monoclinic HfO<sub>2</sub> (space group P2<sub>1</sub>/c, no. 14), Cu on the Hf site, net spin moment: 2 μB for charge -1, 1 μB for charge -2, metastable defect configuration for charge -2 by HSE06 (remark: the spin is unsure; the host also self-traps holes; such barriers missed their lab check, and real ones can be far lower) → hole capture barrier E<sub>b</sub> (classical, CCD, initial charge state q = -2) 0.21 eV, non-radiative hole-capture barrier by Marcus theory, starting from charge state -2 0.15 eV
4H-SiC, Hg on the Si site, Si_h site, net magnetic moment 2 μB when the charge is 0 and 1 μB when it is -1 by r²SCAN (remark: the carrier changes its orbital on the way; from an extrapolated curve; such barriers missed their lab check, and real ones can be far lower) → classical electron trapping barrier from configuration-coordinate potential energy curves, defect charge 0 before capture 2.38 eV, hole capture barrier E<sub>b</sub> (classical, CCD, initial charge state q = -1) 0.36 eV
wurtzite ZnO, N in an interstitial position, net spin moment: 1 μB for charge +2, 2 μB for charge +1, metastable defect configuration for charge +2 by HISS (remark: one charge is never the lowest (negative U); from an extrapolated curve; such barriers missed their lab check, and real ones can be far lower) → classical electron trapping barrier from configuration-coordinate potential energy curves, defect charge +2 before capture 0.37 eV, activation barrier for capture of an electron at charge +2, Marcus model 0.45 eV, non-radiative hole-capture barrier by Marcus theory, starting from charge state +1 0.21 eV
wurtzite GaN, Mo on the Ga site, M<sub>tot</sub> = 0 μ_B at q = +3, M<sub>tot</sub> = 1 μ_B at q = +2 by DD-r2SCAN (remark: from an extrapolated curve; such barriers missed their lab check, and real ones can be far lower) → classical electron trapping barrier from configuration-coordinate potential energy curves, defect charge +3 before capture 1.67 eV
monoclinic Ga<sub>2</sub>O<sub>3</sub>, Ag on the Ga site, on Ga bonded to 6 O at 2.00 Å on average, magnetization 1 μB per cell at charge +1 and 2 μB per cell at charge 0 by HISS (remark: the host also self-traps holes; from an extrapolated curve; such barriers missed their lab check, and real ones can be far lower) → hole capture barrier E<sub>b</sub> (classical, CCD, initial charge state q = 0) 0.04 eV
InGaZnO4 (space group P2/m), Hf on In's site next to a vacancy of O, with its cations ordered, on the In site with 6 O neighbours at a mean 2.19 Å and the O site with 1 Ga + 3 In neighbours at a mean 2.15 Å, net spin 0 μB at charge +3 and 1 μB at charge +2 by HSE06 (remark: one charge is never the lowest (negative U); the pair isn't bound at some charges; from an extrapolated curve; such barriers missed their lab check, and real ones can be far lower) → classical electron trapping barrier from configuration-coordinate potential energy curves, defect charge +3 before capture 0.08 eV, activation barrier for capture of an electron at charge +3, Marcus model 0.10 eV, non-radiative hole-capture barrier by Marcus theory, starting from charge state +2 0.89 eV
diamond cubic Si (space group Fd-3m), Ti on Si's site, net spin 0 μB at charge 0 and 1 μB at charge -1 by DD-r2SCAN (remark: from an extrapolated curve; such barriers missed their lab check, and real ones can be far lower) → classical electron trapping barrier from configuration-coordinate potential energy curves, defect charge 0 before capture 0.19 eV
baddeleyite (ZrO<sub>2</sub>), S on the O site, on O bonded to 3 Zr at 2.09 Å on average, magnetization 0 μB per cell at charge 0 and 1 μB per cell at charge -1 by HSE06 (remark: from an extrapolated curve; such barriers missed their lab check, and real ones can be far lower) → classical electron trapping barrier from configuration-coordinate potential energy curves, defect charge 0 before capture 0.08 eV, activation barrier for capture of an electron at charge 0, Marcus model 0.10 eV
β-Si<sub>3</sub>N<sub>4</sub> (space group P6<sub>3</sub>/m, no. 176), Re on the Si site, M<sub>tot</sub> = 0 μ_B at q = -3, M<sub>tot</sub> = 1 μ_B at q = -4 by r²SCAN (remark: one charge is never the lowest (negative U); an unsure charge correction; such barriers missed their lab check, and real ones can be far lower) → classical electron trapping barrier from configuration-coordinate potential energy curves, defect charge -3 before capture 0.24 eV, activation barrier for capture of an electron at charge -3, Marcus model 0.15 eV
diamond-cubic Ge (space group Fd-3m, no. 227), Ti in an interstitial position, M<sub>tot</sub> = 2 μ_B at q = +2, M<sub>tot</sub> = 3 μ_B at q = +1 by HSE06 (remark: from an extrapolated curve; such barriers missed their lab check, and real ones can be far lower) → hole capture barrier E<sub>b</sub> (classical, CCD, initial charge state q = +1) 0.03 eV